Computed values

CoRu2Ga3 (P4/mmm) by DFT-r2SCAN -> interband ε2 (0.5 eV) 66, interband ε2 (0.75 eV) 31, interband ε2 (1 eV) 21, interband ε2 (1.25 eV) 15, interband ε2 (1.5 eV) 12, interband ε2 (2 eV) 12
tetragonal Ba2AgZn4In3 (#115) by DFT-r2SCAN -> resistivity times mean free path along worst axis 35.4 ×10⁻¹⁶ Ω m²
CaRhIr (Imma) by DFT-r2SCAN -> unscreened plasma energy of free electrons 4.24 eV, least unscreened plasma energy over polarisations 3.92 eV, lowest plasmon 9.84 eV, plasmonic quality −ε1/ε2 at 633 nm 0.64, sunlight absorbed by an opaque piece 31 %, daylight through a 10 nm film 17 %
hexagonal Sc4PbC2S (#187) by DFT-r2SCAN -> plasma frequency 3.75 eV, rms Fermi velocity 6.96 ×10⁵ m/s, resistivity times mean free path 27.6 ×10⁻¹⁶ Ω m², lowest plasma frequency 0.27 eV, highest plasma frequency 4.59 eV, resistivity times mean free path along best axis 18.5 ×10⁻¹⁶ Ω m²